First-principles data

Formula; Symmetry; Case; Method; Remark; Result
LaMn3AlN4; P2/m; -; r2SCAN; -; magnetization M 0.01 μB/atom
Fe₃CoCs₃O₈; P3m1, #156; -; HSE06; -; atomic volume 20.2 Å3/atom
Mo₂GaO₆; Pc, #7; -; r2SCAN+U; -; formation energy per atom -2.04 eV atom⁻¹
Sc2Ag3Ge3; P4/mmm; -; r2SCAN; -; magnetization M 0.00 μB/atom
ZrCu₂GeO₆; P2/c, #13; -; r2SCAN; -; "maximum local moment m_max 0.57 Bohr magnetons; volume magnetization μ0M 0.00 T; lowest energy among non-FM spin configurations, referenced to FM -64 meV per magnetic atom"
AuPtHo; P-62m, #189; -; r2SCAN; 4f moments left out; magnetization M 0.00 μB/atom
vacancy-ordered double perovskite Cs2SnBr6; Fm-3m; -; HSE06; -; computed minimum direct band gap 2.36 eV
Nb₂MgN₄; Fd-3m, #227; -; r2SCAN; -; formation energy per atom -1.10 eV atom⁻¹
TiMnCu₄O₆; Cm, #8; -; r2SCAN+U; -; "maximum local moment m_max 3.33 Bohr magnetons; volume magnetization μ0M 0.00 T; lowest energy among non-FM spin configurations, referenced to FM -22 meV per magnetic atom"
SnZnCs₂; Cmcm, #63; -; HSE06; -; computed band gap Eg 1.07 eV
ScLa₃As₄; P-3m1, #164; -; r2SCAN+rVV10; -; formation energy per atom -1.72 eV atom⁻¹
MnMo; Cmme, #67; (110) facet; r2SCAN; -; surface formation energy 2.38 J m⁻²
Ni₃Co; Pmma, #51; -; r2SCAN; not an altermagnet; "maximum spin polarization of the current over all directions 0.00 %; largest altermagnetic splitting between spin-up and spin-down bands 0.00 eV; average altermagnetic spin splitting 0.000 eV"
Fe₃Mn; Pm-3m, #221; -; r2SCAN; -; magnetization M 0.72 μB/atom
Co₃Si; Cmcm, #63; (221) facet; r2SCAN; -; work function 4.95 eV
Bi₃RhCo; Cmmm, #65; -; r2SCAN+rVV10; -; "shear modulus G 14 GPa; modulus of elasticity in tension 38 GPa"